## monoclinic Mo2SSe3 (P2/m, no. 10), two-dimensional structure, thickness 1 layer
vdW-DF-cx results
remark: doubtful: it includes the strain energy of another functional's geometry
formation energy per atom: -0.7 eV atom⁻¹

## α′-FeCo
DFT (PBE) results
largest local spin magnetic moment μ_spin: 2.774 μ_B
mixing energy relative to Fe and Co in the Im-3m structure: -106.5 meV per atom
experiment: ordered moment 2.9 μB (for Fe)